DFT results

With r²SCAN+D3(BJ), we obtain for Li2H6SO3 [Amm2] (remark: doubtful) a directionally averaged hole effective mass (harmonic mean) of 1.294 m_0.

Calculations on neutral antisite Mo on the Se sublattice (next to 2 Mo and 1 W) in WMoS2Se2 [Pmm2] (cell size N_atoms = 24) with BEEF-vdW yield a total magnetization of the cell of 2.001 μB and a largest single-site spin moment (m_max) of 1.675 μB.